compound & symmetry & case & method & remark & result \\
\hline
Ru(EtCp)2 adsorbed on hydroxylated α-Al2O3(0001), with 15.3 bridging OH per nm² & - & undissociated, 0.73 molecules/nm² & r2SCAN+rVV10 & not checked against measurements & adsorption energy (negative if bound) -1.03 eV \\
H$_{2}$O/Rh(211) & - & - & optB88-vdW//rev-vdW-DF2 & the same calculation in rev-vdW-DF2 missed its lab check & adsorption energy (negative if bound) -0.65 eV \\
Mo$_{3}$Si & Pm-3n & native Mo interstitial (Mo$_{\mathrm{i}}$), most favourable hollow-site position identified, excluding dumbbell configurations & r²SCAN & - & relaxation volume (128-site supercell) 25.8 Å³; Bader charge of the interstitial Mo atom -0.29 e \\
amorphous indium-gallium oxide (3:1 In:Ga) & - & Ga atom (neighbours O at 1.91, 1.91, 1.92 and 1.93 Å; H at 1.68 Å; nearest metal Ga at 3.21 Å; 1.68 Å from the defect) at interstitial H (charge -1; as H on metal; nearest metals Ga at 1.7 Å, In at 1.7 Å, Ga at 2.6 Å, In at 2.9 Å and In at 3.4 Å) & r²SCAN & not checked against measurements; a learned potential made the glass; usually not the lowest form at this charge; includes a lasting rearrangement of the glass; without the cell's charged background, about 0.2 eV higher per unit of positive charge; with the core hole its sign may differ & initial-state Ga 1s binding-energy shift (relative to its element's mean in the defect-free film) -0.07 eV; initial-state Ga 1s binding-energy shift (relative to the same atom without the defect) -0.15 eV \\